| Compound | Space group | Case | Method | Remark | Substitution energy E_sub [eV] |
|---|---|---|---|---|---|
| LaSc2Ga2 | I4/mmm | substitutional zirconium on the scandium site, 1 in 10 | PET-OMat-S (machine-learned potential) | - | 0.26 |
| TaNb2C3 | C2/m | substitutional phosphorus on the carbon site (site 1 of 2), 1 in 18 | GGA-PBEsol | - | 1.54 |
| hexagonal InGaO3 | P63/mmc | Lu substituting for In, 1 in 6 | r²SCAN | - | -4.79 |
| α-cristobalite silica | P4_12_12 | substitutional palladium on the silicon site, 1 in 8 | rVV10 | doubtful: it includes the strain energy of another functional's geometry | 9.99 |